First-principles data

AlLa2O6Y (R-3) by PBEsol => calculated band gap 4.34 eV